Computed values

Compound & Symmetry & Method & ΔH$_{f}$ [eV per atom] \\
\hline
CoFeAs & #189 & TM & -0.22 \\
ScAlO3 & R-3 & MACE-MPA-0 (machine-learned potential) & -3.35 \\
Co$_{12}$NbTaTi$_{2}$ & #123 & SevenNet-0 (machine-learned potential) & -0.25 \\
Al$_{4}$NiTi & #22 & r2SCAN+rVV10 & -0.24 \\